[r2SCAN+rVV10] clean Al(100) surface after uptake of 6.3 O atoms/nm², A = 1.27 nm² per surface cell (remark: a rebuilt layer, which a real surface needn't reach; from a provisional projection): arithmetic mean of the O-Al ICOHP over added O atoms bonded to 3 Al = -5.09 eV, mean O-Al bond order (ICOBI) for added O bonded to 3 Al = 0.52